DFT results

We ran r2SCAN+rVV10 on monoclinic C<sub>2</sub>H<sub>8</sub>BiGeNS<sub>4</sub> (P2<sub>1</sub>, no. 4) and found that its m<sub>e</sub>* is 1.30 mₑ.
When LiSrGdTe3 (Cmcm) is calculated with r2SCAN+rVV10, the m<sub>e</sub>* is 0.53 mₑ.
When cubic Li<sub>4</sub>Ge (P2<sub>1</sub>3, no. 198) is calculated with DFT-r2SCAN, the m<sub>e</sub>* is 0.40 mₑ.
When orthorhombic HfP<sub>2</sub>Se<sub>6</sub> (Fdd2, no. 43) is calculated with r2SCAN+rVV10, the m<sub>e</sub>* is 1.20 mₑ.
When CoInO3 (Pnma) is calculated with r2SCAN+U, the m<sub>e</sub>* is 1.40 mₑ.
We ran DFT-r2SCAN on monoclinic Sr<sub>6</sub>La<sub>3</sub>Cu<sub>3</sub>Ti<sub>3</sub>O<sub>20</sub> (Cm, no. 8) and found that its m<sub>e</sub>* is 4.90 mₑ.
We ran r2SCAN+rVV10 on rhombohedral Cs<sub>8</sub>AmO<sub>6</sub> (R-3, no. 148) and found that its m<sub>e</sub>* is 0.66 mₑ.
We ran DFT-r2SCAN on Na3TmSc2Se6 (C2/m) and found that its m<sub>e</sub>* is 0.70 mₑ.
We ran DFT-r2SCAN on rhombohedral Cs<sub>6</sub>CaF<sub>8</sub> (R-3, no. 148) and found that its m<sub>e</sub>* is 0.61 mₑ.
When KAg2PuCl6 (R-3) is calculated with r2SCAN+rVV10, the m<sub>e</sub>* is 49.00 mₑ.
When monoclinic Hg<sub>6</sub>Ge<sub>2</sub>O<sub>7</sub> (C2/m, no. 12) is calculated with DFT-r2SCAN, the m<sub>e</sub>* is 1.20 mₑ.
We ran r2SCAN+rVV10 on cubic Rb<sub>3</sub>VSe<sub>4</sub> (I-43m, no. 217) and found that its m<sub>e</sub>* is 1.30 mₑ.
When cubic CaTa<sub>2</sub>O<sub>6</sub> (Fm-3m, no. 225) is calculated with DFT-r2SCAN, the m<sub>e</sub>* is 0.45 mₑ.
When monoclinic Cs<sub>2</sub>Tl<sub>2</sub>IrO<sub>4</sub> (C2/m, no. 12) is calculated with r2SCAN+rVV10, the m<sub>e</sub>* is 10.00 mₑ.
When monoclinic C<sub>13</sub>H<sub>14</sub>ClN (P2<sub>1</sub>, no. 4) is calculated with r2SCAN+rVV10, the m<sub>e</sub>* is 4.60 mₑ.
When spinel Dy<sub>2</sub>CdS<sub>4</sub> is calculated with r2SCAN+rVV10, the m<sub>e</sub>* is 0.27 mₑ.